{"formula": "amorphous SiO2 with a surface OH density of 4.1 nm⁻²", "case": "band of the O-H stretch of hydrogen-bonded OH bonded to Hf and Si (one mode per cell) at the reacting site after the step O-H* + (O)2Hf(NEtMe)2* → (O)3Hf(NEtMe)* + HNEtMe (earlier: Hf(NEtMe)4 binds at O-H and loses NEtMe as HNEtMe, then the grafted group loses NEtMe as HNEtMe to another O-H), 1.5 nm² surface cell", "xc": "rev-vdW-DF2", "remark": "such values missed their lab check in r2SCAN+rVV10; one small patch, and a learned potential made the glass; the product may have lower forms", "harmonic wavenumber [cm-1]": 3431}
{"formula": "bare β-Ga2O3(010)", "case": "F atom (in F4Mo; bonded to Mo; F-Mo 1.83 Å) of reacted MoF6 (split into F4Mo (on Ga and O) and 2 × F (on Ga)), coverage 0.73 per nm²", "xc": "HSE06 ΔSCF on r2SCAN+rVV10 geometries", "remark": "not checked against measurements; the surface is metastable, as it has a lower form; other products may be lower; less sure, as electrons probably drifted into a level that the hole pulls down", "core-level F 1s binding-energy shift (relative to F bonded to Mo in gaseous MoF6) [eV]": -2.13}
{"formula": "ZrHfO4", "sg": "P-1", "case": "substitutional Cd impurity at the Zr site, chemically ordered alloy", "xc": "hybrid DFT (HSE06)", "remark": "the host's gap may be too narrow", "transition level above valence band (+1/0) [eV]": 1.09, "transition level below conduction band (+1/0) [eV]": 4.36, "transition level above valence band (0/-2) [eV]": 1.26, "transition level below conduction band (0/-2) [eV]": 4.19}
{"formula": "zinc-blende SiGe", "sg": "F-43m", "case": "pair made of a substitutional P impurity at the Si site and a substitutional P impurity at the Ge site, an ordered alloy, charge +1, spin 1/2, about C3v symmetry, nucleus: P with 3 Ge at 2.38 Å and 1 P at 2.68 Å, part of the defect and with the most spin", "xc": "r2SCAN on HSE06 geometries", "remark": "the isotropic part lacks core polarization", "isotropic ³¹P hyperfine coupling a [MHz]": 1143, "axial ³¹P hyperfine coupling b (A∥ = a + 2b) [MHz]": 89.6}
{"formula": "a parallel bilayer of MgBr2 on HfSe2 in AbC AbC stacking", "case": "sites lettered from the bottom, anions in capitals, strained to a common lattice", "xc": "rev-vdW-DF2", "remark": "not checked against measurements", "valence band maximum relative to the vacuum above [eV]": -5.634, "conduction band minimum relative to the vacuum above [eV]": -5.021}
{"formula": "H-transfer step from adsorbed CH2CHCH2 to the Rh(100) surface, CH2CHCH2* → CH2CHCH* + H*", "xc": "optB88-vdW//rev-vdW-DF2", "remark": "not checked against measurements", "reaction energy (each species adsorbed separately) [eV]": -0.04}
{"formula": "amorphous-phase HfSiO4", "case": "reaction Hf-O + CH3OH → Hf-OCH3 + H-O of one molecule with one Hf-O bond, for one 1.87 Å Hf–O bond selected for low product energy, attacked Hf coordinated by 6 O, leaving O by 2 Hf, Hf–O–Hf angle 149°", "xc": "transition-state theory on r2SCAN+rVV10", "remark": "not checked against measurements; a learned potential made the glass; other bonds change too; the attacked bond doesn't fully break; no tunnelling or back reaction", "log10 of the prefactor in s⁻¹ (including the zero-point term, 25 °C)": 14.7, "log10 of the prefactor in s⁻¹ (including the zero-point term, 400 °C)": 13.8, "log10 of the prefactor in s⁻¹ (including the zero-point term, 900 °C)": 13.5}
{"formula": "alpha-Al2O3", "case": "pair made of an O vacancy and a substitutional F impurity at the O site, total magnetic moment 0 μB for q = +1 and 1 μB for q = 0, metastable configuration at q = +1", "xc": "HISS", "remark": "such values missed their lab check", "emission width at 0 K (hole capture at charge 0) [eV]": 0.71}